DFT results

Task: estimate the PBE+D3(BJ) result for Ga2AlIn3N6 (P31m).
Answer: direction-averaged hole mass mh (harmonic mean) 0.274 m0

Q: What does rev-vdW-DF2 give for GeSb2Se2Te2 (R3m) (remark: doubtful: the gap is so narrow that the bands may be inverted)?
A: The direction-averaged hole mass mh (harmonic mean) is 0.222 m0.

Task: estimate the GFN1-xTB (tight binding) result for SnTiSi8C10 (Pm).
Answer: direction-averaged hole mass mh (harmonic mean) 1.205 m0, Hill-averaged shear modulus GH 110.4 GPa, modulus of elasticity (Hill average) 278.8 GPa, highest Γ-point phonon frequency of the simulation cell 858.5 cm⁻¹ and formation energy referenced to the R3m phases of SnSi4C5 and TiSi4C5 -11.78 meV/atom

Task: estimate the PBE+D3(BJ) result for WSSe (R3m).
Answer: direction-averaged hole mass mh (harmonic mean) 0.707 m0

Q: What does GLLB-SC give for SnGePI (Pmn2_1)?
A: The direction-averaged hole mass mh (harmonic mean) is 0.682 m0.

Task: estimate the DFT (PBE) result for TiMgO3 (C2/m).
Answer: direction-averaged hole mass mh (harmonic mean) 2.268 m0

Task: estimate the DFT-LDA result for a sheet of ordered MoS1.5Te0.25Se0.25 (remark: doubtful).
Answer: direction-averaged hole mass mh (harmonic mean) 4.281 m0

Q: What does DFT-LDA give for TiMg2GeO6 (R3) (remark: doubtful)?
A: The direction-averaged hole mass mh (harmonic mean) is 3.935 m0.

Task: estimate the DFT (PBEsol) result for Ba2WTeO8 (I-4) (remark: doubtful).
Answer: direction-averaged hole mass mh (harmonic mean) 3.227 m0

Task: estimate the vdW-DF result for ordered MoS0.5Se1.5 (P2_1/m).
Answer: direction-averaged hole mass mh (harmonic mean) 0.902 m0

Q: What does DFT (PBEsol) give for Ga2GeSiO7 (Cm) (remark: doubtful)?
A: The direction-averaged hole mass mh (harmonic mean) is 2.128 m0.

Task: estimate the DFT-LDA result for Cs4SnGeCl12 (R-3m) (remark: doubtful).
Answer: direction-averaged hole mass mh (harmonic mean) 2.349 m0

Task: estimate the r2SCAN meta-GGA result for half-Heusler PdScSb.
Answer: direction-averaged hole mass mh (harmonic mean) 0.265 m0, Hill-averaged shear modulus GH 50.65 GPa, modulus of elasticity (Hill average) 131.5 GPa, second-order elastic constant C11 160.7 GPa, second-order elastic constant C12 82.60 GPa and second-order elastic constant C44 60.28 GPa

Q: What does DFT (PBE) give for GaAlBP3 (Pm)?
A: The direction-averaged hole mass mh (harmonic mean) is 0.278 m0 and the formation energy referenced to the Pm phases of Ga2BP3 and Al2BP3 is 3.001 meV/atom.

Q: What does PBE+D3 give for a sheet of CaCdI4 (P2/m) (4 layers) (remark: doubtful)?
A: The direction-averaged hole mass mh (harmonic mean) is 2.256 m0.

Task: estimate the r2SCAN meta-GGA result for HfO2 (P42/nmc) (remark: doubtful).
Answer: direction-averaged hole mass mh (harmonic mean) 1.181 m0

Q: What does DFT (PBEsol) give for NbLaPb2S3O3 (Pmm2)?
A: The direction-averaged hole mass mh (harmonic mean) is 1.040 m0.

Q: What does PBE+D3(BJ) give for a sheet of ordered Al0.5Ga0.5Cl3 (C2) (number of layers: 2)?
A: The direction-averaged hole mass mh (harmonic mean) is 2.193 m0.

Task: estimate the DFT (PBEsol) result for Ta2ScYO8 (P2) (remark: doubtful).
Answer: direction-averaged hole mass mh (harmonic mean) 2.671 m0

Q: What does DFT (PBE) give for Cd3AlGaSnO8 (Cm) (remark: doubtful)?
A: The direction-averaged hole mass mh (harmonic mean) is 2.550 m0.

Task: estimate the r2SCAN meta-GGA result for ordered Sr2Mg0.5Zn0.5N2 (Cmmm).
Answer: direction-averaged hole mass mh (harmonic mean) 0.770 m0 and formation energy referenced to the I4/mmm phases of Sr2ZnN2 and Sr2MgN2 6.698 meV/atom

Task: estimate the DFT (PBE) result for ordered Mg0.5Cd0.25Zn0.25O (P3m1).
Answer: direction-averaged hole mass mh (harmonic mean) 0.973 m0, Hill-averaged shear modulus GH 34.22 GPa, modulus of elasticity (Hill average) 93.00 GPa, second-order elastic constant C11 156.6 GPa and second-order elastic constant C12 84.25 GPa

Task: estimate the rVV10 result for a sheet of ordered InSe0.5S0.5 (P6_3mc) (1-layer slab).
Answer: direction-averaged hole mass mh (harmonic mean) 3.560 m0

Task: estimate the BLYP+D3 result for ordered Mg0.75Zn0.25O (Cmmm) (remark: doubtful).
Answer: direction-averaged hole mass mh (harmonic mean) 1.596 m0

Q: What does r²SCAN+rVV10 give for a sheet of ordered SnS1.5Se0.5 (Pm) (1-layer slab)?
A: The direction-averaged hole mass mh (harmonic mean) is 0.467 m0.

Task: estimate the DFT (PBEsol) result for CsRbPdCl6 (F-43m) (remark: doubtful).
Answer: direction-averaged hole mass mh (harmonic mean) 1.713 m0

Q: What does DFT (PBE) give for Nb3NaK2S9 (P3m1)?
A: The direction-averaged hole mass mh (harmonic mean) is 0.687 m0.

Task: estimate the DFT (PBEsol) result for InScYN3 (I4mm).
Answer: direction-averaged hole mass mh (harmonic mean) 0.383 m0, Hill-averaged shear modulus GH 110.8 GPa, modulus of elasticity (Hill average) 276.0 GPa, second-order elastic constant C11 348.6 GPa and second-order elastic constant C12 77.21 GPa

Task: estimate the r²SCAN+D4 result for ordered In0.5Al0.125Ga0.375S0.5Se0.5 (Pm).
Answer: direction-averaged hole mass mh (harmonic mean) 0.338 m0

Q: What does DFT (PBEsol) give for ordered TlGaTe0.5Se1.5 (Fmm2) (remark: doubtful: the gap is so narrow that the bands may be inverted)?
A: The direction-averaged hole mass mh (harmonic mean) is 0.403 m0.

Q: What does SCAN give for Al6SbP2As3 (P31m)?
A: The direction-averaged hole mass mh (harmonic mean) is 0.349 m0.

Task: estimate the PBE+D3(BJ) result for a sheet of PtHfS4 (P2/m) (number of layers: 3) (remark: doubtful: the cells may differ in a second way, such as a distortion that only some of them made, so their differences needn't come from the stated change).
Answer: direction-averaged hole mass mh (harmonic mean) 0.765 m0